Calculated properties

Within DFT-PBE, delafossite copper indium oxide [No. 166] (uniaxial strain ∥ [0001]: -3%, transverse dimensions constant) is found to have an average nearest-neighbor distance of 1.909 Å, a minimum first-shell coordination distance d$_{min}$ of Cu of 1.815 Å and a largest Cu–ligand distance in the first coordination shell of 1.815 Å.

MgZnGeO4 [Imma] (+2% uniaxial strain along [100], other dimensions held) was studied in DFT-PBEsol, where its average nearest-neighbor distance equals 1.948 Å, its minimum first-shell coordination distance d$_{min}$ of O equals 1.872 Å and its largest O–ligand distance in the first coordination shell equals 2.159 Å.

pyrochlore cadmium pyrotantalate (sheared by +2.25% between the [001] and [110] axes) was studied in DFT-PBEsol, where its average nearest-neighbor distance equals 2.041 Å, its minimum first-shell coordination distance d$_{min}$ of Cd equals 2.232 Å and its largest Cd–ligand distance in the first coordination shell equals 2.269 Å.

Within r²SCAN+D3(BJ), MgSn5O6 [P4mm] (+1.6% biaxial strain in the (001) plane, other dimensions held) is found to have an average nearest-neighbor distance of 2.172 Å, a minimum first-shell coordination distance d$_{min}$ of Sn of 2.216 Å and a largest Sn–ligand distance in the first coordination shell of 2.261 Å.

A 2D form of SnGeTe$_{2}$ was studied in rev-vdW-DF2, where its average nearest-neighbor distance equals 2.831 Å, its thickness d from the bottommost to the topmost atom equals 9.048 Å, its lattice parameter a equals 4.364 Å, its lattice parameter b equals 4.601 Å and its ⟨d$_{NN}$⟩ (Te site, 3-fold coordination) equals 2.913 Å.

CuGe3Te4 [Cmmm] (+1.6% uniaxial strain along [001], other dimensions held) was studied in DFT-PBE, where its average nearest-neighbor distance equals 2.900 Å, its minimum first-shell coordination distance d$_{min}$ of Ge equals 2.937 Å and its largest Ge–ligand distance in the first coordination shell equals 3.028 Å.

Within rev-vdW-DF2, PbGeP$_{2}$ [No. 160] (using the PbGeAs$_{2}$ cell parameters) is found to have an average nearest-neighbor distance of 2.462 Å and a mean first-shell distance at the P site of 2.460 Å.

Ta$_{3}$NbAl$_{4}$ [No. 139] (using the Ta$_{3}$NbRu$_{4}$ cell parameters) was studied in DFT-PBE, where its average nearest-neighbor distance equals 2.759 Å and its ⟨d$_{NN}$⟩ (Al site, 13-fold coordination) equals 2.904 Å.

A sheet of TaWS4 was studied in DFT-PBE, where its average nearest-neighbor distance equals 2.436 Å, its thickness d from the bottommost to the topmost atom equals 3.135 Å, its lattice parameter a equals 3.271 Å, its lattice parameter b equals 5.685 Å and its ⟨d$_{NN}$⟩ (S site, 3-fold coordination) equals 2.449 Å.

Within rVV10, GeSb$_{2}$S$_{4}$ [No. 166] (using the GeSb$_{2}$Se$_{4}$ cell parameters) is found to have an average nearest-neighbor distance of 2.729 Å and a ⟨d$_{NN}$⟩ (S site, 6-fold coordination) of 2.926 Å.

Within DFT-PBE, L10 NiFe [P4/mmm] (+1.5% uniaxial strain along [001], other dimensions held) is found to have an average nearest-neighbor distance of 2.515 Å, a minimum first-shell coordination distance d$_{min}$ of Ni of 2.515 Å and a largest Ni–ligand distance in the first coordination shell of 2.541 Å.

HfSSe [No. 156] (sheared by +3% between the [1$\bar{1}$00] and [11$\bar{2}$0] axes) was studied in PBE+D3(BJ), where its average nearest-neighbor distance equals 2.573 Å, its minimum first-shell coordination distance d$_{min}$ of Se equals 2.657 Å and its largest Se–ligand distance in the first coordination shell equals 2.685 Å.

A sheet of Hf2ZrSnSe8 (+0.5% biaxial strain in its plane) was studied in DFT-PBEsol, where its average nearest-neighbor distance equals 2.671 Å, its thickness d from the bottommost to the topmost atom equals 3.159 Å, its minimum first-shell coordination distance d$_{min}$ of Zr equals 2.685 Å and its largest Zr–ligand distance in the first coordination shell equals 2.689 Å.

Within DFT-PBEsol, Ga$_{3}$PAs$_{2}$ [No. 156] (sheared by +1.12% between the [1$\bar{1}$00] and [0001] axes) is found to have an average nearest-neighbor distance of 2.397 Å, a minimum first-shell coordination distance d$_{min}$ of Ga of 2.355 Å and a largest Ga–ligand distance in the first coordination shell of 2.450 Å.

Within DFT-PBEsol, La$_{2}$PdO$_{4}$ [No. 139] (using the La$_{2}$CuO$_{4}$ cell parameters) is found to have an average nearest-neighbor distance of 2.191 Å and a ⟨d$_{NN}$⟩ (Pd site, 4-fold coordination) of 1.982 Å.

CeLi$_{2}$P$_{2}$ [No. 129] (using the CeRh$_{2}$P$_{2}$ cell parameters) was studied in DFT-PBEsol, where its average nearest-neighbor distance equals 2.462 Å and its mean first-shell distance at the Li site equals 2.379 Å.

HfNi$_{2}$Sb [No. 194] ((11$\bar{2}$0) in-plane biaxial strain of +3%, no out-of-plane cell relaxation) was studied in DFT-PBE, where its average nearest-neighbor distance equals 2.626 Å, its minimum first-shell coordination distance d$_{min}$ of Hf equals 2.767 Å and its largest Hf–ligand distance in the first coordination shell equals 3.311 Å.

Within DFT-PBE, La$_{2}$Au$_{4}$AgPb [No. 166] (using the La$_{2}$Au$_{4}$AgGa cell parameters) is found to have an average nearest-neighbor distance of 2.913 Å and a ⟨d$_{NN}$⟩ (Pb site, 2-fold coordination) of 2.990 Å.

Within DFT-PBEsol, a 2D form of In$_{3}$GaS$_{4}$ is found to have an average nearest-neighbor distance of 2.440 Å, a thickness d from the bottommost to the topmost atom of 5.147 Å, a lattice parameter a of 3.760 Å, a lattice parameter b of 6.532 Å and a ⟨d$_{NN}$⟩ (S site, 3-fold coordination) of 2.471 Å.

Sn$_{7}$Ge$_{3}$Si$_{6}$ [No. 6] ((010) in-plane biaxial strain of +3%, no out-of-plane cell relaxation) was studied in DFT-r2SCAN, where its average nearest-neighbor distance equals 2.576 Å, its minimum first-shell coordination distance d$_{min}$ of Ge equals 2.538 Å and its largest Ge–ligand distance in the first coordination shell equals 2.786 Å.

monoclinic GaAlO$_{3}$ [No. 12] (sheared by +5.4% between the [010] and [001] axes) was studied in DFT-PBEsol, where its average nearest-neighbor distance equals 1.804 Å, its minimum first-shell coordination distance d$_{min}$ of Ga equals 1.915 Å and its largest Ga–ligand distance in the first coordination shell equals 2.153 Å.

Within DFT-PBEsol, MnNiP [No. 189] ((11$\bar{2}$0) in-plane biaxial strain of +1.6%, no out-of-plane cell relaxation) is found to have an average nearest-neighbor distance of 2.244 Å, a minimum first-shell coordination distance d$_{min}$ of Mn of 2.309 Å and a largest Mn–ligand distance in the first coordination shell of 2.681 Å.

In$_{2}$Sb$_{2}$Se$_{3}$Te$_{3}$ [No. 44] (uniaxial strain ∥ [001]: -3%, transverse dimensions constant) was studied in DFT-r2SCAN, where its average nearest-neighbor distance equals 2.898 Å, its minimum first-shell coordination distance d$_{min}$ of Te equals 2.976 Å and its largest Te–ligand distance in the first coordination shell equals 3.244 Å.

Within DFT-PBE, Sn$_{5}$S$_{2}$Se$_{3}$ [No. 166] (using the Ge$_{5}$S$_{2}$Se$_{3}$ cell parameters) is found to have an average nearest-neighbor distance of 2.768 Å and a ⟨d$_{NN}$⟩ (Sn site, 6-fold coordination) of 2.787 Å.